Computed values

1. cubic Ba2YbCmO6 (Fm-3m): r²SCAN nearest neighbours (Cm–O) 2.15 Å, nearest neighbours (Yb–O) 2.16 Å, nearest neighbours (Ba–O) 3.05 Å
2. BiPaV2O8 (I-4m2): r²SCAN nearest neighbours (V–O) 1.71 Å, nearest neighbours (Pa–O) 2.20 Å, nearest neighbours (Bi–O) 2.35 Å
3. monoclinic KAuZrTe3 (P2_1/m): r2SCAN+rVV10 nearest neighbours (Au–Te) 2.71 Å, nearest neighbours (Zr–Te) 2.84 Å, nearest neighbours (K–Te) 3.46 Å
4. CdSb6S8I4 (P-1): r2SCAN+rVV10 nearest neighbours (Sb–S) 2.46 Å, nearest neighbours (Cd–S) 2.67 Å, nearest neighbours (Sb–I) 3.03 Å
5. orthorhombic Y7AlS5 (Cmcm): r²SCAN nearest neighbours (Y–S) 2.70 Å, nearest neighbours (Y–Al) 3.00 Å
6. NbVTe4 (P2/m): r2SCAN+rVV10 nearest neighbours (V–Te) 2.69 Å, nearest neighbours (Nb–Te) 2.77 Å
7. orthorhombic RbRuCl6 (Cccm): r2SCAN+rVV10 nearest neighbours (Ru–Cl) 2.30 Å, nearest neighbours (Rb–Cl) 3.35 Å
8. hexagonal PrCuCd (P-62m): r²SCAN nearest neighbours (Cu–Cd) 2.74 Å, nearest neighbours (Pr–Cu) 3.06 Å
9. rhombohedral Sc2N (R-3m): r²SCAN nearest neighbours (Sc–N) 2.22 Å
10. orthorhombic Sc2CoNiAl (Imm2): r²SCAN nearest neighbours (Co–Ni) 2.38 Å, nearest neighbours (Co–Al) 2.45 Å, nearest neighbours (Sc–Ni) 2.64 Å
11. CaNb3Se6 (P63/mcm): r²SCAN nearest neighbours (Nb–Se) 2.60 Å, nearest neighbours (Ca–Se) 2.91 Å
12. BaLa (P4/nmm): r²SCAN nearest neighbours (La–La) 3.76 Å, nearest neighbours (Ba–Ba) 4.10 Å
13. orthorhombic NaBiCo2F8 (Cmmm): r2SCAN+U nearest neighbours (Co–F) 2.01 Å, nearest neighbours (Bi–F) 2.25 Å, nearest neighbours (Na–F) 2.26 Å
14. tetragonal Ta3W4 (I4/mmm): r²SCAN nearest neighbours (W–W) 2.74 Å, nearest neighbours (Ta–W) 2.80 Å
15. hydrohalite (NaCl·2H2O): r2SCAN+rVV10 nearest neighbours (O–H) 0.97 Å, nearest neighbours (H–Cl) 2.18 Å, nearest neighbours (Na–O) 2.35 Å
16. monoclinic Ti3NiBi (P2_1/m): r²SCAN nearest neighbours (Ni–Ni) 2.40 Å, nearest neighbours (Ti–Ni) 2.40 Å, nearest neighbours (Ti–Bi) 2.85 Å